| Compound | Symmetry | Functional | Theoretical excess of the least direct gap over the band gap, by the optimally tuned hybrid [eV] |
|---|---|---|---|
| In3O3(BO3) | R3 | an optimally tuned hybrid (PBE-based, with a spin-orbit correction) | 0.00 |
| Ca2InS2Br3 | C2/m | an optimally tuned hybrid (PBE-based, with a spin-orbit correction) | 0.00 |
| CaBiO2Br | Cmcm | an optimally tuned hybrid (PBE-based, with a spin-orbit correction) | 0.22 |
| NaGe3P3 | Pmc2_1 | an optimally tuned hybrid (PBE-based, with a spin-orbit correction) | 0.29 |
| bismuth selenoiodide | Pnma | an optimally tuned hybrid (PBE-based, with a spin-orbit correction) | 0.05 |
| CsSn2Br5 | I4/mcm | an optimally tuned hybrid (PBE-based, with a spin-orbit correction) | 0.18 |
| Tl4HgI2Br4 | P4/mnc | an optimally tuned hybrid (PBE-based, with a spin-orbit correction) | 0.00 |
| K2Pb2O3 | I213 | an optimally tuned hybrid (PBE-based, with a spin-orbit correction) | 0.02 |